Computed values

crystal	symmetry	method	density of states N(E) averaged over approximately E_F ± 0.4 eV [states/eV per atom]
intermetallic Nb3Mo2	Fmmm, #69	LDA	0.852
Cr2AlB2 MAB phase	-	optB88-vdW+SOC	0.599
α-tantalum hemicarbide	-	PBEsol	0.280
intermetallic ScMo5	P4/mmm, #123	r2SCAN+D3(BJ)-ATM	0.768